| Compound | Space group | System | Functional | Remark | Surface energy γ [J/m2] | measured |
|---|---|---|---|---|---|---|
| zinc-blende GaP | F-43m | (110) surface, 7.7 Å film | LDA (VWN) | doubtful: it includes the strain energy of another functional's geometry | 0.99 | surface energy 0.94 J/m² ((110) face, fracture energy, fracture experiments) |
| MgLi<sub>5</sub> | P-62m, no. 189 | (10-10) face, 4.6 Å thick | GGA-PBE | doubtful: it includes the strain energy of another functional's geometry | 0.50 | - |
| orthorhombic MgSiN<sub>2</sub> | - | (100) face, 13.3 Å thick | r²SCAN | doubtful: it includes the strain energy of another functional's geometry | 2.08 | - |
| TiCrSb2 | P-3m1 | (11-20) surface, 8.1 Å film | r²SCAN | doubtful: it includes the strain energy of another functional's geometry | 1.18 | - |
| L21 InMnNi<sub>2</sub> | - | (110) face, 4.3 Å thick | MACE-MPA-0 (machine-learned potential) | - | 1.18 | - |
| TiGe<sub>2</sub> | Immm, no. 71 | (010) face, 7.0 Å thick | GGA-PBE | doubtful: it includes the strain energy of another functional's geometry | 1.32 | - |
| NbTi<sub>2</sub>ZrN<sub>4</sub> | R3m, no. 160 | (11-20) face, 6.1 Å thick | MACE-MPA-0 (machine-learned potential) | - | 2.19 | - |
| AuScGe | P6<sub>3</sub>mc, no. 186 | (10-10) face, 11.2 Å thick | GGA-PBEsol | - | 1.66 | - |
| NdB<sub>6</sub> | Pm-3m, no. 221 | (110) face, 5.8 Å thick | SevenNet-l3i5 (machine-learned potential) | - | 2.28 | - |
| CdHgSSe | P3m1 | (11-20) surface, 8.4 Å film | LDA | - | 0.34 | - |
| CGeSi<sub>4</sub> | Imm2, no. 44 | (100) face, 7.2 Å thick | GGA-PBEsol | - | 1.13 | - |
| Sr2PbO4-type SnCd<sub>2</sub>O<sub>4</sub> | - | (010) face, 10.0 Å thick | GGA-PBEsol | - | 0.93 | - |
| Al2PAs | R3m | (11-20) surface, 6.0 Å film | LDA | doubtful: it includes the strain energy of another functional's geometry | 1.02 | - |
| TiSnS4 | Imma | (110) surface, 7.5 Å film | GGA-PBEsol | - | 0.36 | - |
| MoWGe<sub>2</sub>Si<sub>2</sub> | Cmmm, no. 65 | (010) face, 8.1 Å thick | PET-OMAD-S (machine-learned potential) | - | 1.91 | - |
| InAuNiSn | P3m1 | (11-20) surface, 8.4 Å film | MACE-MPA-0 (machine-learned potential) | - | 0.77 | - |